Simulation summary

## LaCuGe2 (110) (Cmcm)
r2SCAN results
work function: 2.90 eV

## GaBF4 (Pbcn)
G0W0 with the Bethe-Salpeter equation (from r2SCAN) results
energy of the lowest direct exciton by G0W0 and the Bethe-Salpeter equation: 7.37 eV
computed binding energy of the exciton that the optical gap counts: 1.35 eV

## LiZn2BO4 (Pnma)
r2SCAN results
density: 4.57 g/cm³
energy above competing phases: 28 meV/atom
cohesive energy: 4.83 eV/atom

## Sr2YSbO6 (Fm-3m)
HSE06 results
computed band gap: 5.56 eV

## Na2WO4 (Fd-3m)
G0W0@r2SCAN results
least direct gap by G0W0 from r2SCAN: 7.87 eV
excess of the least direct gap over the band gap by G0W0 from r2SCAN: 0.00 eV

## LaBi2O4I (P4/mmm)
r2SCAN+D4 results
net magnetic moment: 0.00 μB per atom

## La3Th (R-3m)
r2SCAN results
density: 7.61 g/cm³
cohesive energy: 4.42 eV/atom

## Y5Ru2 (C2/c)
r2SCAN results
spin polarisation of the current, negative for the minority spin: 0.0 %
lowest plasma frequency of any direction: 1.54 eV
highest plasma frequency of any direction: 1.93 eV
resistivity times mean free path: 34.0 10⁻¹⁶ Ω m²
resistivity times mean free path, along the best axis: 30.3 10⁻¹⁶ Ω m²
resistivity times mean free path, along the worst axis: 43.2 10⁻¹⁶ Ω m²